Simulation summary

[LAK] Zr4Pt2NiPd (Pm) (remark: doubtful: it includes the strain energy of another functional's geometry): Zr2PtPd–Zr2PtNi mixing energy (Pmn21 endmembers as reference) = 0.702 meV/atom
[PBEsol+D3] ordered Na0.75Li0.25O (Cm): ΔE_f = -1.2 eV/atom
[HSE06+D3(BJ)] Bi2O2BrI (P4mm), sheet, 1 monolayer (remark: doubtful): electron affinity χ = 4.7 eV
[DFT (PBEsol)] FeCo2Ni2 (R3m): mean atomic volume = 11 Å^3/atom
[r2SCAN+SOC] Y4BSe2S (Cmmm): calculated electronic band gap = 0.0 eV
[DFT (PBEsol)] Fe4PtPd (F-43m), Fe-site Au, doped with 25% gold: density of states N(E) averaged over approximately E_F ± 0.4 eV = 0.708 states/eV per atom, DOS spin polarization near E_F = -36.11 %, total spin magnetic moment of the cell = 8.803 μ_B, largest on-site spin moment = 2.719 μ_B
[HSE06 hybrid DFT] RbMgH2F (P4/mmm), neutral H interstitial, 40 atoms per supercell: calculated width of the largest electronic gap close to E_F = 3.835 eV, calculated energy of the lowest unoccupied state relative to the highest occupied state = 0.000 eV
[DFT (PBEsol)] Ta3W2C5(010) slab (Immm), t_film = 6.6 Å: WF = 3.9 eV